First-principles data

A substitutional B impurity at the Zn site in zinc oxide (charge state +1, free-carrier scattering neglected, defect concentration 1 × 10²⁰ cm⁻³) was studied in PBEsol (partly with r2SCAN force constants) + T-matrix and Boltzmann transport (remark: the same calculation in r2SCAN missed its lab check on dopants that give free carriers; the defect's scattering is probably a little low), where its ⟨τ$_{ph}$-def⁻¹⟩ at 1.5 THz equals 2.7 ns⁻¹, its ⟨τ$_{ph}$-def⁻¹⟩ at 2 THz equals 7.1 ns⁻¹, its ⟨τ$_{ph}$-def⁻¹⟩ at 3 THz equals 40 ns⁻¹ and its ⟨τ$_{ph}$-def⁻¹⟩ at 4 THz equals 59 ns⁻¹.

Within PBEsol, Lu-Ta co-doped m-ZrO$_2$ (P21/c), 3.12 cat% Lu and 3.12 cat% Ta (fully relaxed, single Zr$_{30}$LuTaO$_{64}$ SQS) (remark: not checked against measurements) is found to have a minimum pseudocubic lattice parameter of 5.128 Å, a length of the middle pseudocubic axis of 5.210 Å and a largest of the three pseudocubic cell lengths of 5.295 Å.

S-substitutional In in freestanding ML 2H-MoS$_2$ was studied in rev-vdW-DF2, where its stable charge state at midgap Fermi level equals 0.00 e.

Within LDA + Landauer transport, the Σ37 (610)[001] symmetric tilt grain boundary in CsCl-type RuAl (remark: the same calculation in r2SCAN missed its lab check on pure metals' clean boundaries; its magnetic state is unsure) is found to have a resistance-area product of 0.579 fΩ m², a mean reflection coefficient for electrons of 42.7 % and a Landauer conductance divided by cross-sectional area of 0.7375 ×10¹⁵ S/m².

The reaction C4H12NSi* + H2 → C4H13NSi + H* at a full inhibitor layer of bis(dimethylamino)dimethylsilane (bound by SiMe2(NMe2)2 → SiC4H12N* + C2H6N*; 1.1 per nm²) on bare TiN(100) (1.78 nm² cell) was studied in r2SCAN+rVV10 (remark: other bonds change too), where its final-state (FS) bond length of the new H–N bond equals 1.03 Å.

CH$_3$NC(CH$_3$)(O)NCH$_3$* → CH$_3$NC(CH$_3$)(O)NCH$_2$* + H* on Co(0001) was studied in harmonic transition-state theory on RPBE//rev-vdW-DF2, where its log10 k$_f$(200 °C) in s⁻¹ equals 7.1, its log10 k$_f$(300 °C) in s⁻¹ equals 8.2, its log10 k$_f$(400 °C) in s⁻¹ equals 9.0 and its log10 k$_b$ (s⁻¹ per site, unit coverages) at 300 °C equals 7.2.

Within r2SCAN on r2SCAN+rVV10 geometries, the reaction Si-H + HBr → Si-Br + H2 of one molecule with one Si-H bond in amorphous Si$_{44}$N$_{62}$H$_{26}$ (a model of SiN:H at 20 at.% H concentration) (single site chosen for low TS energy, bond length: 1.48 Å, attacked Si coordination: H 1.48 Å, N 1.72 Å, N 1.73 Å, N 1.75 Å, leaving H coordination: 1 Si) (remark: the same calculation in r2SCAN+rVV10 missed its lab check on reaction energies; the glass is a bond-switching model) is found to have a ΔE$_{rxn}$ (vs. free molecule + empty glass, by-product removed to the gas phase, negative = favourable) of -0.57 eV.

the gas-phase electron-impact dissociative ionization e + InBrI → InBr⁺ + I + 2e was studied in CCSD(T)//ωB97X-D3(BJ) (remark: not checked against measurements), where its thermochemical onset at 0 K equals 10.05 eV.